First-principles data

At the CCSD(T)//ωB97X-D3(BJ) level, the gas-phase ligand exchange Rh(CH2CHCH2)(CO)2 + In(CH3)3 → Rh(CH3)(CO)2 + In(CH2CHCH2)(CH3)2 (remark: not checked against measurements) shows an enthalpy of reaction at 298 K of 163.1 kJ mol⁻¹.